DFT results

At the LAK ΔSCF on r2SCAN geometries level, an O atom (of a hydroxyl; neighbours Ga at 2.04 Å (which has 5 O), Zn at 2.16 Å (5 O), In at 2.18 Å (6 O); H at 1.001 Å; 1.0 Å from the defect) at interstitial H (charge +1; as a hydroxyl; nearest metals Zn at 2.3 Å, Ga at 2.4 Å, Zn at 2.4 Å, In at 2.6 Å and Zn at 2.7 Å) in amorphous InGaZnO<sub>4</sub> cooled from the melt at 3 K/ps (remark: a learned potential made the glass; without the cell's charged background, about 0.2 eV higher per unit of positive charge) shows an O 1s binding energy relative to the average for oxygen in the defect-free film of 0.96 eV.